{"formula": "bare Ir(111)", "case": "surface Ir atom (bonded to H and 9 Ir; level with the adsorbate-free surface's top heavy atom; one of 4 alike) beside reacted SiH3(NEt2) (split into C4H10NSi (on Ir) and 3 × H (on Ir)), coverage 0.98 per nm²", "xc": "PBEsol ΔSCF on r2SCAN+rVV10 geometries", "remark": "its lab check passed, but had no case like this; other products may be lower", "binding energy Eb of the iridium 4f7/2 level with respect to the Fermi energy after calibration to one experimental line [eV]": 60.37, "Ir 4f7/2 BE shift from the substrate signal [eV]": -0.43}